Bi$_{2}$Sb$_{2}$SeTe$_{5}$ (space group C2/m), point defect Mn$_{\mathrm{Bi}}$, 1 in every 6 substituted
functional: r2SCAN+D3(BJ)
substitution energy: -0.26 eV

MgTi$_{5}$Ni$_{6}$ intermetallic (space group C2/m), point defect Ta$_{\mathrm{Ti}}$ (site 2 of 3), 1 in every 10 substituted
functional: PET-OMAD-S (machine-learned potential)
substitution energy: 0.60 eV

ZnCd$_{4}$S$_{4}$Te (space group R3m), point defect Au$_{\mathrm{Cd}}$ (site 4 of 4), 1 in every 16 substituted
functional: r2SCAN
substitution energy: 2.36 eV

RbInBiH (rubidium indium bismuth hydride) (space group R3m), point defect Te$_{\mathrm{Bi}}$, 1 in every 8 substituted
functional: vdW-DF2
remark: doubtful: it includes the strain energy of another functional's geometry
substitution energy: -0.64 eV

YCu$_{3}$Ga$_{2}$ intermetallic (space group Cmmm), point defect Zn$_{\mathrm{Cu}}$ (8-fold site), 1 in every 18 substituted
functional: OFR2
remark: doubtful: it includes the strain energy of another functional's geometry
substitution energy: -0.10 eV

M-type TaGdO$_{4}$ (space group C2/c), point defect Ru$_{\mathrm{Ta}}$, 1 in every 4 substituted
functional: PBEsol
substitution energy: 7.97 eV

enargite-type Cu$_{3}$SbS$_{4}$, point defect Bi$_{\mathrm{Sb}}$, 1 in every 4 substituted
functional: r2SCAN+SOC
remark: doubtful: it includes the strain energy of another functional's geometry
substitution energy: 0.28 eV

Hf$_{2}$Ge (hafnium germanide) (space group I4/mcm), point defect Mg$_{\mathrm{Ge}}$, 1 in every 8 substituted
functional: MS1
substitution energy: 3.35 eV

Sn$_{2}$AsTe (space group P$\bar{3}$m1), point defect Cl$_{\mathrm{Te}}$ (site 2 of 2), 1 in every 9 substituted
functional: PET-OMAD-S (machine-learned potential)
substitution energy: -0.71 eV

Hf$_{2}$ZrAgN (hafnium zirconium silver nitride) (space group P2/m), point defect P$_{\mathrm{N}}$, 1 in every 6 substituted
functional: r2SCAN
substitution energy: 3.32 eV

InAl$_{6}$Sb$_{7}$ (indium aluminum antimonide) (space group R3m), point defect Ga$_{\mathrm{In}}$, 1 in every 4 substituted
functional: r2SCAN+D3(BJ)-ATM
substitution energy: -0.12 eV

Tl$_{2}$HSI (space group P4mm), point defect As$_{\mathrm{S}}$, 1 in every 6 substituted
functional: r2SCAN
substitution energy: 2.05 eV

tetragonal AlPt$_{3}$ (space group P4/mbm), point defect Sb$_{\mathrm{Al}}$, 1 in every 8 substituted
functional: HSE06
substitution energy: 1.90 eV

ScInTe2 (space group R3m), As substituting for Te (site 1 of 2), 1 in 14
functional: HSE06
substitution energy: 0.96 eV

Fe$_{4}$TiSi$_{3}$ (iron titanium silicide) (space group P4/mmm), point defect Sn$_{\mathrm{Si}}$ (site 1 of 3), 1 in every 12 substituted
functional: r2SCAN+rVV10
substitution energy: 3.04 eV

SrHfO$_{3}$ (strontium hafnium oxide) (space group Cmcm), point defect Er$_{\mathrm{Sr}}$ (8-fold site), 1 in every 8 substituted
functional: r2SCAN
remark: doubtful: the cell's symmetry or starting geometry may have kept it from a lower structure
substitution energy: 0.56 eV